At the B3LYP-D4/C-PCM with 12 explicit outer waters level, [In(NH3)5(H2O)]³⁺(aq) (octahedral, singlet) shows a mean length of the In–ammine bonds of 2.272 angstrom, a mean In–O(H2O) bond length of 2.283 angstrom, a number of hydrogen bonds accepted from the solute by outer-shell water molecules of 9 and a count of accepted hydrogen bonds from outer-sphere water of 1.